First-principles data

| Formula | Space group | System | Method | Remark | Result |
|---|---|---|---|---|---|
| amorphous oxide with a metal composition of In:Ga:Zn = 10:1:1 | - | O atom (bonded to 4 In; 3.92 Å from the defect) at an O vacancy holding one H (charge -1; as H on metal; the missing O was bonded to 3 In; nearest metals In at 2.1 Å, In at 2.2 Å, In at 2.4 Å, Ga at 2.9 Å and In at 3.5 Å) | r²SCAN | not checked against measurements; a learned potential made the glass; it may ionize in a larger cell; metals trap two of the electrons, and in HSE06 such forms are almost never as stable as charge +1; includes a lasting rearrangement of the glass; without the cell's charged background, about 0.2 eV higher per unit of positive charge; with the core hole its sign may differ | initial-state O 1s binding-energy shift (relative to its element's mean in the defect-free film) 0.04 eV; initial-state O 1s binding-energy shift (relative to the same atom without the defect) -0.39 eV |
| reaction Ta(HN(CH3)2)(N(CH3)2)(NH2)* → Ta(N(CH3)2)(NH2)* + HN(CH3)2* on N-terminated ε-TaN(10-11) | - | - | rev-vdW-DF2 | - | Ta-N distance in the transition state (breaking bond) 3.11 Å; magnitude of the transition state's imaginary frequency (rigid slab) 121 cm-1; net Bader charge on the adsorbate in the transition state 0.69 e; zero-point correction to the forward barrier -0.07 eV |
| B1 MgO with 2 substitutional Be on the Mg sublattice per 16-formula-unit supercell | - | one special quasirandom structure, (001) epitaxial film, biaxial misfit strain -1%, P1 | PBEsol | not checked against measurements | strain energy relative to the stress-free cell 3.1 meV per formula unit; mean in-plane stress (positive if tensile) -2.7 GPa |
| Mo(110) (clean surface) | - | reaction Mo(CO)6 → Mo(CO)5* + CO* at a full inhibitor layer of pivalic acid (bound by tBuCOOH → C5H9O* + O* + ½ H2; 2.6 per nm²), less one molecule per cell,, 1.54 nm² surface unit cell, gas-phase pressure of 10 Pa | transition-state theory on r2SCAN+rVV10 | not checked against measurements; with estimated vibrations | log10 of the net rate per site in s⁻¹, ignoring competing reactions (150 °C) 4.2; log10 of the net rate per site in s⁻¹, ignoring competing reactions (250 °C) 4.2; log10 of the net rate per site in s⁻¹, ignoring competing reactions (350 °C) 4.1 |
| diamond-cubic Ge | Fd-3m | (Si_{Ge}–Sn_{Ge}) defect complex, at the measured lattice, charge 0, atom: Si with 3 Ge at 2.39 Å and 1 Sn at 2.55 Å, part of the defect | r2SCAN ΔSCF | such values missed their lab check; one k-point can split like atoms by about 0.3 eV; the frozen core may make Si's shifts 10 to 20% too large | core-level Si 2p binding-energy shift (relative to Si on Ge's site at charge 0) -0.15 eV; initial-state part of the Si 2p shift (relative to Si on Ge's site at charge 0) -0.14 eV; final-state (screening) part of the Si 2p shift (relative to Si on Ge's site at charge 0) -0.01 eV |
| interstitial H near the interface of amorphous HfO2 on amorphous InGaZnO4 | - | 1.0 Å into the amorphous InGaZnO4 from interface 2, bonded to 1 O at charge +1, bonded to 1 Hf + 1 In at charge -1 | HISS | one site in one model; shallow levels aren't counted | stable charge across the gap of amorphous InGaZnO4 1 e |
| amorphous InGaZnO4 of low density (4.75 g/cm³) | - | O atom (bonded to 2 In and 1 Ga; 2.47 Å from the defect) at interstitial H (charge -1; as a hydroxyl; nearest metals Ga at 2.4 Å, Zn at 2.6 Å, In at 2.8 Å, Zn at 3.3 Å and Zn at 3.4 Å) | HSE06 on r2SCAN geometries | such values missed their lab check; a learned potential made the glass; metals trap two of the electrons, and in HSE06 such forms are almost never as stable as charge +1; includes a lasting rearrangement of the glass | quadrupole coupling C_Q of ¹⁷O 4.75 MHz |
| Si adatom on the C40-type VSi2(10-10) surface terminated by Si atoms | - | outermost atoms shifted to the lowest-energy configuration found without enlarging the as-cut cell | RPBE | the same calculation in r2SCAN missed its lab check on pure metals' adatoms; its lowest form is Si vacancy plus 2 × Si adatom; a lower path may exist; this form of the face wouldn't be stable in equilibrium | migration barrier (across [010]) 1.15 eV; migration barrier counted from the lowest metastable state on its path (across [010]) 0.81 eV |
| alpha-Al2O3 | R-3c | C_{i} center, charge +4, atom: O with 1 C at 1.43 Å and 3 Al at 1.93 to 2.16 Å, 1.4 Å from the defect | HSE06 ΔSCF on r2SCAN geometries | such values missed their lab check; metastable, as the same atoms form a lower defect | core-level O 1s binding-energy shift (relative to the perfect crystal) 3.72 eV |
| O_Mo in MoSi2(10-11) (hexagonal, Si termination, site depth 1.2 Å) | - | off-site relaxation of O | r2SCAN+rVV10 on rescaled rev-vdW-DF2 geometries | the same calculation in rev-vdW-DF2 missed its lab check on pure metals | substitution energy (O taken from gaseous H2O minus H2, Mo returned to solid Mo) 0.89 eV; segregation energy (from the like site 4.6 Å deep, negative if this site is favored) -2.45 eV |
| W(110) (clean surface) | - | reaction SiMe2(nOct)(NMe2) → SiMe2(nOct)* + NMe2* (SiMe2(nOct)(NMe2) = (dimethylamino)dimethyl(octyl)silane), 1.48 nm² supercell | r2SCAN+rVV10 | crowded by its periodic images | Si-N distance at the transition state (a bond that the reaction breaks) 2.24 Å; lower bound on the transition state's imaginary frequency 118 cm-1 |
| SiBrCl2* on Si-terminated TiSi(210) (cell axes b < c < a) | - | - | rev-vdW-DF2 | - | shortest bond from adsorbate Si to surface Ti 2.49 Å; shortest bond from adsorbate Cl to surface Ti 2.52 Å; shortest bond from adsorbate Br to surface Ti 2.71 Å; longest Cl-Si bond length within the adsorbate 2.28 Å; Si-Br bond length within the adsorbate 2.48 Å |